Simulation summary

PbMn2SnO8 (Cmmm, no. 65), at T = 300 K; r²SCAN+U; lattice thermal conductivity: 19 W/(m K); isotopically pure lattice thermal conductivity: 20 W/(m K); lattice thermal conductivity in 100 nm grains: 12 W/(m K); lattice thermal diffusivity: 7.0 mm²/s; isochoric heat capacity: 2.77 MJ/(m³ K); heat capacity weighted anharmonic linewidth percent of frequency: 1.2
Cs2Pd3S4 (Fmmm, no. 69), at T = 300 K; r²SCAN+rVV10; lattice thermal conductivity: 3.1 W/(m K); isotopically pure lattice thermal conductivity: 3.2 W/(m K); lattice thermal conductivity in 100 nm grains: 2.5 W/(m K); lattice thermal diffusivity: 2.1 mm²/s; isochoric heat capacity: 1.48 MJ/(m³ K); heat capacity weighted anharmonic linewidth percent of frequency: 1.1
LaZn3As3 (Pnma, no. 62), at T = 300 K; r2SCAN; lattice thermal conductivity (a): 1.2 W/(m K); lattice thermal conductivity (b): 2.8 W/(m K); lattice thermal conductivity (c): 1.6 W/(m K)
HfNb3O6 (R-3, no. 148), at T = 600 K; r2SCAN; lattice thermal conductivity (a): 5.8 W/(m K); lattice thermal conductivity (b): 5.8 W/(m K); lattice thermal conductivity (c): 6.5 W/(m K)
Na2MnCl4 (Pbam, no. 55), at T = 300 K; r²SCAN+U; lattice thermal conductivity (a): 0.92 W/(m K); lattice thermal conductivity (b): 0.92 W/(m K); lattice thermal conductivity (c): 1.6 W/(m K)
Cs2Li2ThTe4 (C2/m, no. 12), at T = 300 K; r²SCAN+rVV10; lattice thermal conductivity: 1.2 W/(m K); isotopically pure lattice thermal conductivity: 1.2 W/(m K); lattice thermal conductivity in 100 nm grains: 0.92 W/(m K); lattice thermal diffusivity: 1.1 mm²/s; isochoric heat capacity: 1.09 MJ/(m³ K); heat capacity weighted anharmonic linewidth percent of frequency: 1.9
TlLuSe2 (R-3m, no. 166), at T = 600 K; r²SCAN+rVV10; lattice thermal conductivity (a): 0.79 W/(m K); lattice thermal conductivity (b): 0.79 W/(m K); lattice thermal conductivity (c): 0.58 W/(m K)
RbPt(SO4)2 (P-1, no. 2), at T = 300 K; r2SCAN; lattice thermal conductivity: 1.5 W/(m K); isotopically pure lattice thermal conductivity: 1.5 W/(m K); lattice thermal conductivity in 100 nm grains: 1.3 W/(m K); lattice thermal diffusivity: 0.77 mm²/s; isochoric heat capacity: 1.88 MJ/(m³ K); heat capacity weighted anharmonic linewidth percent of frequency: 3.2